Calculations on a two-dimensional (2D) nanosheet of rucklidgeite (PbBi2Te4) (R-3m, No. 166) (2-layer) with rev-vdW-DF2 yield a CBM depth below vacuum of 4.63 eV.
Calculations on ordered Ta0.25Nb0.75P (C2, No. 5) with PBEsol yield a B_0 of 206 GPa.